Formula; Symmetry; System; Theory; Remark; Result
CuGe₂As₃; Cc, no. 9; -; HSE06; -; formation energy -0.08 eV/atom
ScPdAg4; F-43m; -; HSE06; -; "density of states within about 0.2 eV of the Fermi level 0.627 states/eV per atom; elastic constant C11 129.6 GPa; elastic constant C12 82.54 GPa; elastic constant C44 -3.39 GPa"
Cd4S2SeTe; R3m; -; LDA+U; -; volume 27.0 Å³/atom
Al₄NP₂Bi; P4̄m2, no. 115; with the lattice vectors of Al₄NP₂Sb; BEEF-vdW; -; density of states within about 0.2 eV of the Fermi level 0.130 states/eV per atom
BaSbAs; P3m1, no. 156; -; SevenNet-l3i5 (machine-learned potential); "doubtful; without LO-TO splitting"; highest zone-center phonon 81 cm-1
Zr2AuAl2; P4/mbm; -; HSE06; doubtful: it includes the strain energy of another functional's geometry; formation energy -0.66 eV/atom
CoCu; Pm-3m; -; r2SCAN+SOC; -; magnetic moment 0.88 μB/atom
SrHgF4; P4/mmm; on the lattice of CaHgF4; AK13; -; median energy of the optical transitions 13.77 eV
Sr₂CuO₂Cl; R3̄m, no. 166; -; PBEsol; -; "elastic constant C33 85.00 GPa; elastic constant C44 17.40 GPa; Poisson's ratio (Hill average) 0.338; longitudinal speed of sound in a polycrystal 4.484 km/s; transverse speed of sound in a polycrystal 2.217 km/s; elastic Debye temperature 269.7 K"
BaAu₂PbTe₄; I222, no. 23; with the lattice vectors of BaAu₂GeTe₄; PET-MAD-S 1.6 (machine-learned potential); doubtful: it relaxed to a cell whose proportions differ from the given one's by over 8%; lowest optical phonon at the zone centre (negative if imaginary) 13.25 cm⁻¹
MgMoN2; P63/mmc; +1% biaxial strain in the (0001) plane; r2SCAN; -; calculated band gap 0.67 eV
Sc4Au6LiCu; I4mm; -; SevenNet-0 (machine-learned potential); -; formation energy -0.73 eV/atom
ScAuO; P4/nmm, no. 129; -; PBEsol; -; bulk modulus 108 GPa
CrRh; Pmma, no. 51; at 6 gigapascals; r2SCAN+rVV10; -; "density of states within about 0.2 eV of the Fermi level 0.960 states/eV per atom; mean Fermi velocity 3.714 10⁵ m/s"
Pd7Ir; Fm-3m; -; HISS; -; bulk modulus 202 GPa
Pb₂HgS₃; C2/m, no. 12; -; PBEsol; without LO-TO splitting; highest zone-center phonon 279 cm-1